hydrogenated amorphous silicon nitride (a-SiN:H, 20 at.% H, Si44N62H26 supercell), one H2O molecule, guest stationary in the most stable position of one cell, its centre 2.13 Å from the nearest atom of the empty glass, nearest guest–host pair H–N at 1.90 Å / r2SCAN+rVV10 (remark: the glass is a bond-switching model; for the intact gas, which may also react with the glass) / Bader charge of the molecule: -0.04 e / longest bond length in the molecule: 0.987 Å / largest displacement of an atom of the glass: 0.14 Å / strain energy of the glass: 0.06 eV
hydrogenated a-Si containing 10 atomic percent hydrogen (represented by H12Si108), one triplet O2 molecule, guest stationary in the most stable position of one cell, its centre 2.39 Å from the nearest atom of the empty glass, nearest guest–host pair O–H at 2.43 Å / r2SCAN+rVV10 (remark: a learned potential made the glass; the search can miss sites where the gas takes an electron or reacts; for the intact gas, which may also react with the glass) / Bader charge of the molecule: -0.17 e / share of the free molecule's spin that stays on it: 0.93 / bond length in the molecule: 1.240 Å / largest displacement of an atom of the glass: 0.12 Å / strain energy of the glass: 0.03 eV
amorphous SiCN:H dielectric whose H atomic fraction is 21% (represented by Si46N32C26H28), one triplet O2 molecule, saddle point at one cell's bottleneck, ring of 8 Si + 4 C + 4 N, center 1.68 Å from the closest atom of the pristine glass, closest contact d(O–H) = 1.87 Å / r2SCAN+rVV10 (remark: the glass is a bond-switching model; the search can miss sites where the gas takes an electron or reacts; for the intact gas, which may also react with the glass) / Bader charge of the molecule: -0.24 e / share of the free molecule's spin that stays on it: 0.88 / bond length in the molecule: 1.245 Å / largest displacement of an atom of the glass: 0.37 Å / strain energy of the glass: 0.50 eV
hydrogenated amorphous carbon (a-C:H) with 36% H (modelled as C96H54), one CO2 molecule, at one cell's lowest site, centred 2.69 Å from the nearest atom of the undisturbed glass, closest contact O to H 2.46 Å, at rest / r2SCAN+rVV10 (remark: the glass is a bond-switching model; for the intact gas, which may also react with the glass) / Bader charge of the molecule: -0.04 e / longest bond length in the molecule: 1.170 Å / largest displacement of an atom of the glass: 0.06 Å / strain energy of the glass: 0.01 eV
amorphous carbon-doped silicon oxide (SiCOH) with a methyl/Si molar ratio of one third (represented by Si30C10O55H30), one Cl2 molecule, at the transition state in the bottleneck of one simulation cell, within a ring of 9 Si and 9 O, centered 2.11 Å from the nearest atom of the unperturbed glass, shortest contact Cl···O 2.58 Å / r2SCAN+rVV10 (remark: the glass is a bond-switching model; a lower path may be missing) / Bader charge of the molecule: -0.03 e / bond length in the molecule: 1.972 Å / largest displacement of an atom of the glass: 1.66 Å / strain energy of the glass: 0.69 eV
amorphous ZrO2 network, one H2 molecule, guest stationary in the most stable position of one cell, its centre 2.39 Å from the nearest atom of the empty glass, nearest guest–host pair H–O at 2.18 Å / r2SCAN+rVV10 (remark: a learned potential made the glass; for the intact gas, which may also react with the glass) / Bader charge of the molecule: -0.01 e / bond length in the molecule: 0.756 Å / largest displacement of an atom of the glass: 0.08 Å / strain energy of the glass: 0.05 eV
amorphous sp²-bonded BN, one H2 molecule, at one cell's bottleneck, in a ring of 7 B and 7 N atoms, centred 1.66 Å from the nearest atom of the undisturbed glass, closest contact H to N 1.98 Å, at the transition state / r2SCAN+rVV10 (remark: the glass is a bond-switching model; bonds of the glass change; for the intact gas, which may also react with the glass) / Bader charge of the molecule: -0.03 e / bond length in the molecule: 0.741 Å / largest displacement of an atom of the glass: 0.67 Å / strain energy of the glass: 0.66 eV
Si36F8O68 model of FSG (SiOF) containing 7 atom % F, one Cl2 molecule, guest stationary in the most stable position of one cell, its centre 2.8 Å from the nearest atom of the empty glass, nearest guest–host pair Cl–O at 2.82 Å / r2SCAN+rVV10 (remark: the glass is a bond-switching model) / Bader charge of the molecule: 0.01 e / bond length in the molecule: 1.978 Å / largest displacement of an atom of the glass: 0.24 Å / strain energy of the glass: 0.06 eV
H-free a-SiO_xC_y with 9 at.% C (cell composition Si42C10O64), one NO molecule, guest stationary in the most stable position of one cell, its centre 3.09 Å from the nearest atom of the empty glass, nearest guest–host pair N–O at 2.90 Å / r2SCAN+rVV10 (remark: the glass is a bond-switching model; the search can miss sites where the gas takes an electron or reacts) / Bader charge of the molecule: -0.01 e / share of the free molecule's spin that stays on it: 0.97 / bond length in the molecule: 1.163 Å / largest displacement of an atom of the glass: 0.02 Å / strain energy of the glass: 0.00 eV
amorphous Al2SiO5 network, one N2 molecule, at the saddle point of the bottleneck found in one amorphous cell, encircled by 4 Al, 2 Si and 6 O atoms, centered 1.95 Å from the closest unperturbed network atom, N and O making the closest contact at 2.46 Å / r2SCAN+rVV10 (remark: a learned potential made the glass; bonds of the glass change) / Bader charge of the molecule: -0.06 e / bond length in the molecule: 1.113 Å / largest displacement of an atom of the glass: 1.10 Å / strain energy of the glass: 1.14 eV
amorphous Si4O5N2 network, one triplet O2 molecule, at one cell's bottleneck, in a ring of 7 Si, 3 N and 4 O atoms, centred 2.1 Å from the nearest atom of the undisturbed glass, closest contact O to O 2.40 Å, at the transition state / r2SCAN+rVV10 (remark: a learned potential made the glass; the search can miss sites where the gas takes an electron or reacts) / Bader charge of the molecule: -0.10 e / share of the free molecule's spin that stays on it: 0.95 / bond length in the molecule: 1.226 Å / largest displacement of an atom of the glass: 0.41 Å / strain energy of the glass: 0.62 eV
amorphous InGaZnO4 network, one H2O molecule, guest stationary in the most stable position of one cell, its centre 2.09 Å from the nearest atom of the empty glass, nearest guest–host pair H–O at 1.45 Å / r2SCAN+rVV10 (remark: a learned potential made the glass; for the intact gas, which may also react with the glass) / Bader charge of the molecule: -0.02 e / longest bond length in the molecule: 1.017 Å / largest displacement of an atom of the glass: 0.45 Å / strain energy of the glass: 0.61 eV
amorphous SiOCN (hydrogen content 11 at.%, cell composition Si40O40N18C10H14), one CH4 molecule, saddle point at one simulation cell's bottleneck, Si9N6O3 ring, centered 1.74 Å from the closest atom of the pristine glass, closest contact H···H = 1.84 Å / r2SCAN+rVV10 (remark: the glass is a bond-switching model) / Bader charge of the molecule: -0.01 e / longest bond length in the molecule: 1.092 Å / largest displacement of an atom of the glass: 0.75 Å / strain energy of the glass: 0.43 eV
hydrogenated a-SiC containing 42 atom % H (Si40C44H60 supercell), one HCl molecule, energetically preferred site in one glass model, centered 2.44 Å from the nearest atom of the unperturbed network, closest approach H–H at 1.39 Å, guest at rest / r2SCAN+rVV10 (remark: the glass is a bond-switching model; for the intact gas, which may also react with the glass) / Bader charge of the molecule: -0.06 e / bond length in the molecule: 1.312 Å / largest displacement of an atom of the glass: 0.12 Å / strain energy of the glass: 0.04 eV
amorphous HfSiO4 network, one N2 molecule, guest stationary in the most stable position of one cell, its centre 2.74 Å from the nearest atom of the empty glass, nearest guest–host pair N–O at 2.69 Å / r2SCAN+rVV10 (remark: a learned potential made the glass) / Bader charge of the molecule: -0.03 e / bond length in the molecule: 1.113 Å / largest displacement of an atom of the glass: 0.11 Å / strain energy of the glass: 0.05 eV
amorphous TiSi2O6, one H2 molecule, at one cell's bottleneck, in a ring of 3 Ti, 4 Si and 7 O atoms, centred 2.05 Å from the nearest atom of the undisturbed glass, closest contact H to O 2.15 Å, at the transition state / r2SCAN+rVV10 (remark: a learned potential made the glass) / Bader charge of the molecule: 0.00 e / bond length in the molecule: 0.741 Å / largest displacement of an atom of the glass: 0.34 Å / strain energy of the glass: 0.14 eV
PSG with a 1:8 P:Si atomic ratio (modeled as Si32P4O74), one CH4 molecule, guest stationary in the most stable position of one cell, its centre 3.07 Å from the nearest atom of the empty glass, nearest guest–host pair H–O at 2.73 Å / r2SCAN+rVV10 (remark: the glass is a bond-switching model) / Bader charge of the molecule: 0.01 e / longest bond length in the molecule: 1.092 Å / largest displacement of an atom of the glass: 0.12 Å / strain energy of the glass: 0.01 eV
methylated silica glass (SiCOH) with three Si atoms for every two methyl groups (simulation cell Si27C18O45H54), one HF molecule, guest stationary in the most stable position of one cell, its centre 2.37 Å from the nearest atom of the empty glass, nearest guest–host pair H–O at 1.61 Å / r2SCAN+rVV10 (remark: the glass is a bond-switching model) / Bader charge of the molecule: -0.05 e / bond length in the molecule: 0.961 Å / largest displacement of an atom of the glass: 0.59 Å / strain energy of the glass: 0.06 eV
amorphous SiBCN with 8% H (modelled as Si28B24N54C8H10), one H2O molecule, at one cell's lowest site, centred 2.12 Å from the nearest atom of the undisturbed glass, closest contact O to Si 1.86 Å, at rest / r2SCAN+rVV10 (remark: the glass is a bond-switching model; for the intact gas, which may also react with the glass) / Bader charge of the molecule: -0.09 e / longest bond length in the molecule: 1.009 Å / largest displacement of an atom of the glass: 0.19 Å / strain energy of the glass: 0.56 eV
amorphous SiO2 network, one HF molecule, guest stationary in the most stable position of one cell, its centre 2.78 Å from the nearest atom of the empty glass, nearest guest–host pair H–O at 1.78 Å / r2SCAN+rVV10 (remark: a learned potential made the glass) / Bader charge of the molecule: -0.03 e / bond length in the molecule: 0.948 Å / largest displacement of an atom of the glass: 0.12 Å / strain energy of the glass: 0.07 eV
Si22C22O33H66 supercell representing low-k OSG (SiCOH) with one terminal methyl per Si, one CO molecule, guest stationary in the most stable position of one cell, its centre 2.07 Å from the nearest atom of the empty glass, nearest guest–host pair O–H at 2.52 Å / r2SCAN+rVV10 (remark: the glass is a bond-switching model) / Bader charge of the molecule: -0.01 e / bond length in the molecule: 1.137 Å / largest displacement of an atom of the glass: 0.77 Å / strain energy of the glass: 0.06 eV
borosilicate glass with four B to 15 Si (modelled as Si30B8O72), one H2 molecule, at one cell's bottleneck, in a ring of 8 Si, 2 B and 10 O atoms, centred 2.05 Å from the nearest atom of the undisturbed glass, closest contact H to O 2.27 Å, at the transition state / r2SCAN+rVV10 (remark: the glass is a bond-switching model) / Bader charge of the molecule: 0.01 e / bond length in the molecule: 0.737 Å / largest displacement of an atom of the glass: 0.28 Å / strain energy of the glass: 0.15 eV
CH2-bridged OSG (SiCOH) with CH2 at 25% of the bridging sites (modeled as Si32C16O48H32), one CH4 molecule, saddle point at one simulation cell's bottleneck, Si8C3O5 ring, centered 1.76 Å from the closest atom of the pristine glass, closest contact H···H = 1.90 Å / r2SCAN+rVV10 (remark: the glass is a bond-switching model) / Bader charge of the molecule: 0.00 e / longest bond length in the molecule: 1.093 Å / largest displacement of an atom of the glass: 1.34 Å / strain energy of the glass: 0.56 eV
amorphous Y2O3 network, one H2O molecule, guest stationary in the most stable position of one cell, its centre 2.41 Å from the nearest atom of the empty glass, nearest guest–host pair H–O at 1.55 Å / r2SCAN+rVV10 (remark: a learned potential made the glass; for the intact gas, which may also react with the glass) / Bader charge of the molecule: -0.08 e / longest bond length in the molecule: 1.023 Å / largest displacement of an atom of the glass: 0.24 Å / strain energy of the glass: 0.37 eV